| Formula | Symmetry | Case | Theory | Remark | Result |
|---|---|---|---|---|---|
| ScNbO4 | Pnc2 | Hf substituting for Nb, 1 in 4 | AM05 | - | net spin moment of the cell 0.999 μB; largest spin moment on one atom 0.180 μB |
| wurtzite-stannite Cu2MnGeS4 | - | neutral point defect H_i, 32-atom cell | r²SCAN+rVV10 | - | net spin moment of the cell 19 μB; largest spin moment on one atom 4.301 μB |
| BaYAgS2Se | Cmcm | Sb substituting for Se, 1 in 6 | BLYP | doubtful: the moment doesn't fit the electron count, so bands are partly filled on this k-mesh | net spin moment of the cell 0.750 μB; largest spin moment on one atom 0.145 μB |
| BaSr2Ti3O9 | P4/mmm | neutral point defect v_Sr, 30-atom cell | WC | doubtful: the moment doesn't fit the electron count, so bands are partly filled on this k-mesh | net spin moment of the cell 1.714 μB; largest spin moment on one atom 0.155 μB |
| RbK2BiI6 | R3 | point defect Pb_Bi, 1 in 4 | r²SCAN+rVV10 | - | net spin moment of the cell 1 μB; largest spin moment on one atom 0.122 μB |
| Sr3V2O8 | R-3m | Sn substituting for V, 25% Sn | LDA+U | - | net spin moment of the cell 1 μB |
| barium titanium oxide | C2221 | point defect Y_Ba (site 1 of 2), 1 in 6 | HSE06 hybrid DFT | doubtful | net spin moment of the cell 0.500 μB; largest spin moment on one atom 0.328 μB |
| HfAuAl | F-43m | neutral Hf-on-Al antisite, 48-atom cell | WC | - | net spin moment of the cell 1 μB; largest spin moment on one atom 0.449 μB |
| FrNaH2 | P4/nmm | neutral point defect v_Na, 32-atom cell | r2SCAN meta-GGA | doubtful: the cell's symmetry or starting geometry may have kept it from a lower structure | net spin moment of the cell 0.999 μB; largest spin moment on one atom 0.107 μB |
| manganese thiochromite | P-1 | neutral point defect Mn_i, 28-atom cell | DFT (PBEsol) | - | net spin moment of the cell 3.019 μB; largest spin moment on one atom 3.644 μB |
| Ba2WO5 | Pnma | point defect Li_W, 1 in 4 | r²SCAN+D3(BJ) | - | net spin moment of the cell 1 μB; largest spin moment on one atom 0.383 μB |
| SrNi2ZnF8 | Cmmm | point defect S_F (next to 2 Ni and 1 Zn), 1 in 32 | HSE06 hybrid DFT | - | net spin moment of the cell 17 μB; largest spin moment on one atom 1.807 μB |
| Rb4AuBr3 | Cmmm | neutral point defect Rb_i, 32-atom cell | PBEsol+D3(BJ) | doubtful: the moment doesn't fit the electron count, so bands are partly filled on this k-mesh | net spin moment of the cell 0.897 μB; largest spin moment on one atom 0.132 μB |
| Ag2CrGaF8 | Cmmm | neutral point defect v_F (next to 1 Ga), 24-atom cell | r2SCAN meta-GGA | - | net spin moment of the cell 6.938 μB; largest spin moment on one atom 2.535 μB |
| LiTaCoAl | F-43m | neutral point defect Li_Ta, 32-atom cell | r²SCAN+rVV10 | - | net spin moment of the cell 3.995 μB; largest spin moment on one atom 0.474 μB |
| zinc-blende aluminium nitride | - | point defect Pd_Al, 1 in 27 | vdW-DF-cx | - | net spin moment of the cell 3 μB; largest spin moment on one atom 1.171 μB |
| K2NaAlP2 | Ibam | point defect Ba_K, 1 in 8 | r²SCAN+rVV10 | doubtful: the moment doesn't fit the electron count, so bands are partly filled on this k-mesh | net spin moment of the cell 0.778 μB; largest spin moment on one atom 0.117 μB |
| beta-zinc diphosphide | P21/c | point defect Br_Zn (site 1 of 2), 1 in 16 | r2SCAN meta-GGA | doubtful: the moment doesn't fit the electron count, so bands are partly filled on this k-mesh | net spin moment of the cell 0.514 μB; largest spin moment on one atom 0.089 μB |
| Ba3ZrFe2O9 | P-3m1 | point defect Ca_Ba (site 2 of 2), 1 in 9 | DFT (PBEsol) | doubtful: the moment doesn't fit the electron count, so bands are partly filled on this k-mesh | net spin moment of the cell 21.89 μB; largest spin moment on one atom 3.119 μB |
| Mg5S4Se | I4/mmm | point defect Au_Mg (next to 2 S and 4 Se), 1 in 25 | BLYP | doubtful: the moment doesn't fit the electron count, so bands are partly filled on this k-mesh | net spin moment of the cell 0.778 μB; largest spin moment on one atom 0.203 μB |
| CsRbNa2S2 | P4mm | Pb substituting for Na, 1 in 8 | DFT (PBEsol) | doubtful: the moment doesn't fit the electron count, so bands are partly filled on this k-mesh | net spin moment of the cell 0.778 μB; largest spin moment on one atom 0.170 μB |
| manganese tungsten oxide | Cmcm | neutral point defect v_W, 36-atom cell | optPBE-vdW | not the ground state; doubtful | net spin moment of the cell 26 μB; largest spin moment on one atom 4.422 μB |
| magnesium aluminium oxide spinel | - | point defect Y_Mg, 1 in 8 | PBEsol+U | doubtful | net spin moment of the cell 0.002 μB; largest spin moment on one atom 0.000 μB |
| PdSnSe3 | C2/m | neutral point defect v_Sn, 30-atom cell | PBEsol+SOC | doubtful: the moment doesn't fit the electron count, so bands are partly filled on this k-mesh | net spin moment of the cell 1.127 μB; largest spin moment on one atom 0.221 μB; largest orbital moment on one atom, in size 0.046 μB |